Q: What does r2SCAN give for the Al vacancy at the antiphase boundary on (110) in RhAl (Pm-3m) (with a shift of 1/2[1-11], after sliding sideways from the ideal structure)?
A: The relaxation volume (far from the fault) is -6.2 Å³.

Task: estimate the r2SCAN+rVV10 result for one Ne atom in amorphous AlN (at one cell's lowest site, centred 2.26 Å from the nearest atom of the undisturbed glass, closest contact Ne to N 2.39 Å) (remark: not checked against measurements; a learned potential made the glass).
Answer: solution energy (from the free gas, negative if bound) 1.03 eV and zero-point correction to the solution energy 0.04 eV

Q: What does ωB97M-V//PBE0-D3(BJ) give for gaseous Ga(mmp) (mmp: 1-methoxy-2-methyl-2-propoxo)?
A: The ground-state spin multiplicity is 1.

Task: estimate the RPBE on rescaled r2SCAN geometries result for a free-standing 0.64 nm thick (110) film of IrAl (Pm-3m) (3 atomic layers, with 7.9 H atoms/nm² adsorbed in an ordered layer on the top face, 300 K, current along [1-10]) (remark: not checked against measurements).
Answer: ballistic conductance per width 4.19 G₀/nm, ballistic conductance per cross-sectional area 0.505 ×10¹⁵ S/m², ratio to the bulk's ballistic conductance per area 1.57, ratio to the bulk's conductivity (at the same constant relaxation time) 1.08 and ratio to the clean film's ballistic conductance (along the same crystal direction) 0.590